compound  system  method  remark  result
Ru(dmbd)(CO)3 adsorbed on Ru(10-15) precovered with 11.8 H per nm²  1.69 nm² cell, dmbd: 2,3-dimethylbutadiene  rev-vdW-DF2  this method missed its lab check on clean surfaces; an adsorbed state may be short-lived; it may split as it lands  adsorption energy (negative if bound) -2.81 eV; change in adsorption energy from the clean surface (positive if weaker) 2.04 eV
SiH3N(CH3)2 adsorbed on Si-terminated tetragonal MoSi2(112) precovered with 3.6 (Cp) per nm²  simulation cell of 1.65 nm² in the surface plane  rev-vdW-DF2  this method missed its lab check on clean surfaces; the search may have missed a lower arrangement of the layer  adsorption energy (negative if bound) -0.39 eV
CH$_{3}$CH$_{2}$I(ads) on CH$_{2}$CHCH$_{2}$-precovered Rh(111) with a CH$_{2}$CHCH$_{2}$ areal density of 3.0 × 10^14 cm⁻²  simulation cell of 1.01 nm² in the surface plane  r²SCAN+rVV10//rev-vdW-DF2  the same calculation in rev-vdW-DF2 missed its lab check on clean surfaces; the slab's lower magnetic state isn't used  adsorption energy (negative if bound) -1.18 eV; change in adsorption energy from the clean surface (positive if weaker) 0.39 eV
Co(CO)$_{4}$ on CH$_{3}$-covered, Si-terminated CoSi$_{2}$(111) (CH$_{3}$ coverage 5.4 nm⁻²)  simulation cell of 1.12 nm² in the surface plane  optB88-vdW//rev-vdW-DF2  the same calculation in rev-vdW-DF2 missed its lab check on clean surfaces; the surface itself rearranges  adsorption energy (negative if bound) -2.06 eV; change in adsorption energy from the clean surface (positive if weaker) -0.25 eV
TiBr4 adsorbed on Al-terminated γ-TiAl(110) precovered with 8.8 CH3 per nm²  1.37 nm² cell  rev-vdW-DF2  this method missed its lab check on clean surfaces; the surface itself rearranges; the layer rearranges into a lower form than its reference; the search may have missed a lower arrangement of the layer; may include a further rebuilding of the surface; the layer is metastable  adsorption energy (negative if bound) -0.64 eV
NH$_{3}$ on Cp-precovered Ir(111) (1.9 Cp/nm²)  simulation cell of 1.61 nm² in the surface plane  r²SCAN+rVV10//rev-vdW-DF2  the same calculation in rev-vdW-DF2 missed its lab check on clean surfaces; the layer has a lower arrangement that the search missed  adsorption energy (negative if bound) -1.13 eV
SiMe3(NMe2) adsorbed on Si(100)-(2×1), with one Br on each dimer atom  coverage 0.85 per nm², intact  RPBE-D3//r²SCAN+rVV10  not checked against measurements  adsorption energy (negative if bound) -0.52 eV
H2 adsorbed on Al/Ni-terminated NiAl(110) precovered with 4.3 N(CH3)2 per nm²  0.94 nm² cell  optB88-vdW//rev-vdW-DF2  the same calculation in rev-vdW-DF2 missed its lab check on clean surfaces  adsorption energy (negative if bound) -0.09 eV; change in adsorption energy from the clean surface (positive if weaker) -0.03 eV
dmbd adsorbed on Al/Ru-terminated RuAl(110)  dmbd: 2,3-dimethylbutadiene  rev-vdW-DF2  this method missed its lab check  adsorption energy (negative if bound) -2.27 eV; formation energy (against CH4(g) and H2(g)) 3.54 eV
H2 adsorbed on α-cristobalite SiO2(101) with 4.9 F per nm²  coverage 0.61 per nm², intact  r²SCAN+rVV10  not checked against measurements  adsorption energy (negative if bound) -0.07 eV
aniline adsorbed on bare 4H-SiC(11-20)  adsorbed as the whole molecule, 0.93 per square nanometre  RPBE-D3//r²SCAN+rVV10  the same calculation in r2SCAN+rVV10 missed its lab check  adsorption energy (negative if bound) -3.94 eV
SiMe3(NHSiMe3) adsorbed on bare TiN(111), ending in Ti  coverage 0.68 per nm², intact  r²SCAN+rVV10  this method missed its lab check; the slab's magnetism is unchecked; the slab's magnetism is probably much exaggerated; at best metastable, as a reacted form is lower in r2SCAN+rVV10  adsorption energy (negative if bound) -1.14 eV
AlI$_{3}$ adsorbed on the mixed aluminum/cobalt-terminated (110) face of CoAl already covered with 3.3 PF$_{3}$ species per square nanometer  simulation cell of 0.91 nm² in the surface plane  r²SCAN+rVV10//rev-vdW-DF2  the same calculation in rev-vdW-DF2 missed its lab check on clean surfaces; an adsorbed state may be short-lived; the slab's lower magnetic state isn't used  adsorption energy (negative if bound) -2.66 eV
adsorbed SiCl$_{4}$ on the Si-terminated (10$\bar{1}$2) surface of TaSi$_{2}$ at a preadsorbed Si coverage of 11.8 atoms nm⁻²  simulation cell of 1.53 nm² in the surface plane  RPBE//rev-vdW-DF2  the same calculation in rev-vdW-DF2 missed its lab check on clean surfaces  adsorption energy (negative if bound) 0.25 eV; change in adsorption energy from the clean surface (positive if weaker) 0.03 eV
W(CO)$_{6}$ adsorption complex on clean Al(111)  adsorbed as the whole molecule, 0.91 per square nanometre  rev-vdW-DF2  the same calculation in r2SCAN+rVV10 missed its lab check; at best metastable, as a reacted form is lower in r2SCAN+rVV10  adsorption energy (negative if bound) -0.34 eV
SiH2I2 adsorbed on Ru/Si-terminated CsCl-type RuSi(110) precovered with 3.1 PF3 per nm²  simulation cell of 0.97 nm² in the surface plane  r²SCAN+rVV10//rev-vdW-DF2  the same calculation in rev-vdW-DF2 missed its lab check on clean surfaces; it may split as it lands  adsorption energy (negative if bound) -0.99 eV; change in adsorption energy from the clean surface (positive if weaker) 1.09 eV
(CH$_{3}$)$_{3}$CNH$_{2}$ on Mo(110) precovered with 1.7 ethylbenzene molecules per nm²  1.75 nm² cell, PhEt: ethylbenzene  RPBE//rev-vdW-DF2  the same calculation in rev-vdW-DF2 missed its lab check on clean surfaces; the search may have missed a lower arrangement of the layer  adsorption energy (negative if bound) 0.07 eV
CH4 adsorbed on Si-terminated IrSi(011) (axes b < a < c) precovered with 8.9 CH3 per nm²  simulation cell of 1.57 nm² in the surface plane  RPBE//rev-vdW-DF2  the same calculation in rev-vdW-DF2 missed its lab check on clean surfaces; the layer rearranges into a lower form than its reference  adsorption energy (negative if bound) 0.06 eV; change in adsorption energy from the clean surface (positive if weaker) -0.03 eV
adsorbed atomic F on Si-terminated, (112)-oriented tetragonal WSi$_{2}$ predosed with O to a coverage of 12.9 × 10¹⁴ atoms/cm²  simulation cell of 1.24 nm² in the surface plane  rev-vdW-DF2  this method missed its lab check on clean surfaces; the surface itself rearranges; may include a further rebuilding of the surface  adsorption energy (negative if bound) -5.79 eV; change in adsorption energy from the clean surface (positive if weaker) -0.13 eV
Al(CH$_{3}$)$_{2}$Cl adsorbed on (111)-oriented, Al/Sc-terminated Al$_{3}$Sc after prior adsorption of 8.6 Cl atoms per nm²  simulation cell of 1.16 nm² in the surface plane  rev-vdW-DF2  this method missed its lab check on clean surfaces; an adsorbed state may be short-lived  adsorption energy (negative if bound) -0.38 eV
SiH2Cl2 adsorbed on Ni/Si-terminated NiSi(111) precovered with 1.7 CH2CHCH2 per nm²  1.16 nm² cell  RPBE//rev-vdW-DF2  the same calculation in rev-vdW-DF2 missed its lab check on clean surfaces  adsorption energy (negative if bound) 0.21 eV; change in adsorption energy from the clean surface (positive if weaker) 0.00 eV
Ru(EtCp)2 adsorbed on bare monoclinic HfO2(001)  coverage 0.95 per nm², intact  RPBE-D3//r²SCAN+rVV10  not checked against measurements; partly dissociated, with a bond stretched by over 18%; the surface is metastable, as it has a lower form; a bond of the surface opens  adsorption energy (negative if bound) -0.71 eV
ZnEt2 adsorbed on GaN(0001), with three Cl for every four top Ga atoms  adsorbed as the whole molecule, 0.95 per square nanometre  HSE06-D3//r²SCAN+rVV10  not checked against measurements; the slab has an unscreened polarization field  adsorption energy (negative if bound) -0.55 eV
CO on hydroxylated m-ZrO$_{2}$($\bar{1}$11) (2.3 terminal OH, 2.3 bridging OH, 2.3 H$_{2}$O per nm²)  adsorbed as the whole molecule, 0.75 per square nanometre  rev-vdW-DF2//r²SCAN+rVV10  not checked against measurements  adsorption energy (negative if bound) -0.41 eV